| crystal | symmetry | method | formation energy [eV/atom] | experimental value |
|---|---|---|---|---|
| YV6Ge6 | P6/mmm | r²SCAN | -0.47 | - |
| Br₂Cl₂CrCs₂ | Cmce | PBE | -1.50 | - |
| CrLi₂MoS₄ | P2/m | r²SCAN | -1.16 | - |
| BaAg2As4 | I4/mmm | HSEsol | -0.28 | - |
| Al₃BO₆ | P1̄ | r²SCAN | -3.02 | - |
| Ca2TiGeO6 | P4/m | HSE06 | -2.78 | - |
| rhombohedral bismuth selenide | - | HSE06+D3 | -0.38 | formation enthalpy -33.5 kcal/mol (298 K, high-temperature calorimetry) |
| Cl₂S₈VW₄ | P3m1 | r2SCAN+rVV10 | -1.02 | - |
| PbTe₂Tl₂ | R3m | r2SCAN+rVV10 | -0.34 | - |
| VF3 | Fd-3m | r2SCAN+U | -3.18 | VF3 (R-3c): formation enthalpy -1297 kJ/mol (298.15 K) |
| La2FeGaN4 | C2 | r2SCAN+rVV10 | -0.92 | - |
| Ca₃GdSi₈ | P4̄m2 | r²SCAN | -0.46 | - |
| AgBeF₅ | P4/n | r²SCAN | -2.12 | - |
| C₂TiZr | P6₃/mmc | r²SCAN | -0.84 | - |
| TlCdF₃ (thallium cadmium fluoride) | I4/mcm | r2SCAN+rVV10 | -2.28 | - |
| Cs₂S₂O₇ (cesium pyrosulfate) | Imm2 | r²SCAN | -1.77 | - |
| Bi₂Mn₃Pb | P6₃/mmc | r²SCAN | 0.02 | - |
| LiMo₂O₁₂Y₅ | Cm | r2SCAN+U | -3.28 | - |
| Ni₇RhV₂ | Pm | PBE | -0.17 | - |
| Cl₃CsCu₂ | Cmcm | HSE06 | -1.17 | - |
| Os2MnSn | Fm-3m | r²SCAN | 0.15 | - |
| N₂O₂PTa | C2/c | r2SCAN+rVV10 | -1.83 | - |
| Li3InF6 | R3 | PBE | -2.76 | - |
| CoCs₃CuO₅ | P1̄ | r²SCAN | -1.26 | - |
| Cs7SbTe | F-43m | r2SCAN+rVV10 | -0.47 | - |
| Mg₂NiO₆Rh | R3 | r2SCAN+U | -1.71 | - |
| CaCoNi4 | P6/mmm | r²SCAN | -0.04 | - |
| BiNU₃ | Pm3̄m | r2SCAN+rVV10 | -0.58 | - |
| Au₁₁Eu₅In₄ | I4/m | PBE | -0.62 | - |
| alpha-chromium oxyhydroxide | R3m | PBE | -1.62 | Cr2O3(H2O) (phase not stated): formation enthalpy -358 kcal/mol (298 K) |
| TaIrSn | F-43m | PBE0 | -0.76 | - |
| Fe₄Li₄Ni₃O₁₁ | P1 | r2SCAN+U | -1.74 | - |